Simulation summary

At the r²SCAN level, Ag2Au8Sn (C2/m) shows a reflectance at 450 nm of 54 %, a reflectance at 550 nm of 74 %, a reflectance at 633 nm of 82 % and a reflectance at 650 nm of 83 %.
According to r²SCAN, VCr (Imma) has a reflectance at 450 nm of 58 %, a reflectance at 550 nm of 55 %, a reflectance at 633 nm of 52 % and a reflectance at 650 nm of 51 %.
According to r²SCAN, Ta2Fe3Rh (P6_3/mmc) has a reflectance at 450 nm of 56 %, a reflectance at 550 nm of 61 %, a reflectance at 633 nm of 62 % and a reflectance at 650 nm of 62 %.
According to r²SCAN, Y6AsN2S2 (C2/m) has a reflectance at 450 nm of 27 %, a reflectance at 550 nm of 26 %, a reflectance at 633 nm of 38 % and a reflectance at 650 nm of 40 %.
According to r²SCAN, Ti3VGe2C2 (P3m1) has a reflectance at 450 nm of 47 %, a reflectance at 550 nm of 48 %, a reflectance at 633 nm of 47 % and a reflectance at 650 nm of 48 %.
According to r²SCAN, Ta3SiS6 (P6_3/mcm) has a reflectance at 450 nm of 43 %, a reflectance at 550 nm of 40 %, a reflectance at 633 nm of 38 % and a reflectance at 650 nm of 37 %.
At the r²SCAN level, Sr2RhPdH6 (I4/mmm) shows a reflectance at 450 nm of 20 %, a reflectance at 550 nm of 64 %, a reflectance at 633 nm of 70 % and a reflectance at 650 nm of 70 %.
At the r²SCAN level, BaIr2Ga2 (Fddd) shows a reflectance at 450 nm of 48 %, a reflectance at 550 nm of 48 %, a reflectance at 633 nm of 47 % and a reflectance at 650 nm of 47 %.
According to r²SCAN, Y8PtSe4S3 (R-3m) has a reflectance at 450 nm of 26 %, a reflectance at 550 nm of 32 %, a reflectance at 633 nm of 40 % and a reflectance at 650 nm of 43 %.
According to r2SCAN+rVV10, ThSbTe (P4/nmm) has a reflectance at 450 nm of 42 %, a reflectance at 550 nm of 35 %, a reflectance at 633 nm of 30 % and a reflectance at 650 nm of 29 %.
According to r²SCAN, Hf4Pd15In (P4/mmm) has a reflectance at 450 nm of 63 %, a reflectance at 550 nm of 61 %, a reflectance at 633 nm of 57 % and a reflectance at 650 nm of 57 %.
According to r²SCAN, PtCu2Zn8 (Imm2) has a reflectance at 450 nm of 63 %, a reflectance at 550 nm of 63 %, a reflectance at 633 nm of 63 % and a reflectance at 650 nm of 64 %.
According to r²SCAN, Mg2RhAu3 (Pm) has a reflectance at 450 nm of 60 %, a reflectance at 550 nm of 59 %, a reflectance at 633 nm of 60 % and a reflectance at 650 nm of 60 %.
At the r²SCAN level, CuGa2 (Fm-3m) shows a reflectance at 450 nm of 81 %, a reflectance at 550 nm of 67 %, a reflectance at 633 nm of 51 % and a reflectance at 650 nm of 54 %.
At the r²SCAN level, Fe2Ni5Ga (Fmmm) shows a reflectance at 450 nm of 60 %, a reflectance at 550 nm of 63 %, a reflectance at 633 nm of 63 % and a reflectance at 650 nm of 63 %.
According to r²SCAN, Lu2Ir2O7 (Fd-3m) has a reflectance at 450 nm of 18 %, a reflectance at 550 nm of 15 %, a reflectance at 633 nm of 12 % and a reflectance at 650 nm of 11 %.
At the r²SCAN level, HfVCr (Imma) shows a reflectance at 450 nm of 56 %, a reflectance at 550 nm of 61 %, a reflectance at 633 nm of 66 % and a reflectance at 650 nm of 66 %.
According to r²SCAN, Zr3C (R-3m) has a reflectance at 450 nm of 43 %, a reflectance at 550 nm of 38 %, a reflectance at 633 nm of 38 % and a reflectance at 650 nm of 40 %.
According to r²SCAN, BaSrAu4 (Immm) has a reflectance at 450 nm of 37 %, a reflectance at 550 nm of 47 %, a reflectance at 633 nm of 43 % and a reflectance at 650 nm of 42 %.
According to r²SCAN, Pd2Al5 (C2/c) has a reflectance at 450 nm of 60 %, a reflectance at 550 nm of 57 %, a reflectance at 633 nm of 58 % and a reflectance at 650 nm of 58 %.
At the r²SCAN level, Mg5Ga2 (pentamagnesium digallide) (C2/c) shows a reflectance at 450 nm of 76 %, a reflectance at 550 nm of 75 %, a reflectance at 633 nm of 72 % and a reflectance at 650 nm of 72 %.
According to r2SCAN+rVV10, Pt2Te3 (R-3m) has a reflectance at 450 nm of 56 %, a reflectance at 550 nm of 67 %, a reflectance at 633 nm of 66 % and a reflectance at 650 nm of 65 %.
According to r2SCAN+rVV10, La2YFeBi (P4/mmm) has a reflectance at 450 nm of 48 %, a reflectance at 550 nm of 45 %, a reflectance at 633 nm of 50 % and a reflectance at 650 nm of 50 %.
According to r²SCAN, Rb9Au3O2 (P-3m1) has a reflectance at 450 nm of 9 %, a reflectance at 550 nm of 5 %, a reflectance at 633 nm of 5 % and a reflectance at 650 nm of 6 %.
At the r²SCAN level, Sr2Pd3PtZn4 (P-4m2) shows a reflectance at 450 nm of 51 %, a reflectance at 550 nm of 66 %, a reflectance at 633 nm of 70 % and a reflectance at 650 nm of 69 %.
According to r²SCAN, Fe3Sn (Pmmn) has a reflectance at 450 nm of 49 %, a reflectance at 550 nm of 50 %, a reflectance at 633 nm of 54 % and a reflectance at 650 nm of 55 %.
At the r²SCAN level, LaZn3Ga3 (P2_1/m) shows a reflectance at 450 nm of 63 %, a reflectance at 550 nm of 64 %, a reflectance at 633 nm of 64 % and a reflectance at 650 nm of 64 %.
At the r²SCAN level, Sc2CuIn (Fm-3m) shows a reflectance at 450 nm of 39 %, a reflectance at 550 nm of 46 %, a reflectance at 633 nm of 49 % and a reflectance at 650 nm of 49 %.
According to r²SCAN, Pt3ZnAl2 (P4/mmm) has a reflectance at 450 nm of 46 %, a reflectance at 550 nm of 45 %, a reflectance at 633 nm of 52 % and a reflectance at 650 nm of 54 %.
According to r²SCAN, AgZnSb (Aem2) has a reflectance at 450 nm of 54 %, a reflectance at 550 nm of 53 %, a reflectance at 633 nm of 54 % and a reflectance at 650 nm of 53 %.
According to r²SCAN, NiPd5 (P4/mmm) has a reflectance at 450 nm of 66 %, a reflectance at 550 nm of 70 %, a reflectance at 633 nm of 73 % and a reflectance at 650 nm of 73 %.
According to r²SCAN, ZrTaCr4 (F-43m) has a reflectance at 450 nm of 63 %, a reflectance at 550 nm of 67 %, a reflectance at 633 nm of 66 % and a reflectance at 650 nm of 66 %.